First-principles data

Fr2LuAgI3Br3 (Fmm2) by DFT (r2SCAN) (remark: doubtful: the cell and its end members may not have kept one structure) → ΔE$_{mix}$ vs. Fm$\bar{3}$m Fr$_{2}$LuAgBr$_{6}$ and Fm$\bar{3}$m Fr$_{2}$LuAgI$_{6}$ 7.577 meV per atom